Simulation summary

Formula  Case  Method  Result
Si2Cl6/NiSi(111) (Ni/Si termination, acac precoverage 1.9 × 10¹⁴ cm⁻²)  1.54 nm² cell, acac: acetylacetonate  rev-vdW-DF2  maximum Cl-Si bond length within the adsorbate 2.06 Å; d(Si–Si) in the adsorbate 2.34 Å
SiHCl3 adsorbed on Ru/Si-terminated CsCl-type RuSi(110) precovered with 3.1 PF3 per nm²  slab area 0.97 × 10⁻¹⁴ cm² per cell  rev-vdW-DF2  maximum Cl-Si bond length within the adsorbate 2.05 Å; Si-H bond length of the adsorbed species 1.48 Å